First-principles data

formula & space group & system & method & defect formation energy [eV] \\
\hline
monoclinic Ag2Au3SeS4 & C2/m & neutral silver-site vacancy (V_Ag), Ag-rich limit & r2SCAN & 1.29 \\
orthorhombic Li3AgO2 & Ibam & neutral silver-site vacancy (V_Ag), Ag-rich limit & r2SCAN & -0.02 \\
rhombohedral ZnGa2O4 & R3m & neutral oxygen-site vacancy (V_O), O-rich limit & r2SCAN & 4.90 \\
Ac8(AsO3)7(AsO4) & Pm & neutral O vacancy, O-rich & r2SCAN & 1.41 \\
monoclinic K2CdThO4 & P2/m & neutral cadmium-site vacancy (V_Cd), Cd-rich limit & r2SCAN & 4.86 \\
B-Ta2O5 & - & neutral oxygen-site vacancy (V_O), O-rich limit & r2SCAN & 6.63 \\
monoclinic ZrAs2O7 & P2_1/c & neutral oxygen-site vacancy (V_O), O-rich limit & r2SCAN & 2.37 \\
hexagonal InGaO3 & P63/mmc & neutral O vacancy, O-rich & r2SCAN & 4.66 \\
Mn7SiO12 & I41/acd & neutral O vacancy, O-rich & r2SCAN+U & 3.28 \\
K2NiF4-type Ba2SnO4 & - & neutral oxygen-site vacancy (V_O), O-rich limit & r2SCAN & 4.78 \\
trigonal ZrSnS4 & P-3m1 & neutral sulfur-site vacancy (V_S), S-rich limit & r2SCAN+rVV10 & 2.25 \\
monoclinic AgAuS2 & C2/m & neutral silver-site vacancy (V_Ag), Ag-rich limit & r2SCAN & 1.07 \\
orthorhombic La5Si3N9 & Cmce & neutral nitrogen-site vacancy (V_N), N-rich limit & r2SCAN & 3.83 \\
gillespite-type CaCrSi4O10 & - & neutral oxygen-site vacancy (V_O), O-rich limit & r2SCAN+U & 5.71 \\
orthorhombic LiAlSe2 & Pna2_1 & neutral aluminum-site vacancy (V_Al), Al-rich limit & r2SCAN & 5.54 \\
BaY2NiO5 & Immm & neutral O vacancy, O-rich & r2SCAN+U & 5.00 \\